DFT results

Na3InI3Cl3 (P1) by PET-OMAD-S (machine-learned potential) (remark: doubtful: the cell and its end members may not have kept one structure) → excess enthalpy over a mechanical mixture of R-3 Na3InCl6 and R-3 Na3InI6 12.33 meV atom⁻¹
Na3InI5Cl (P1) by HSE (remark: doubtful: it includes the strain energy of another functional's geometry) → excess enthalpy over a mechanical mixture of R-3 Na3InCl6 and R-3 Na3InI6 7.574 meV atom⁻¹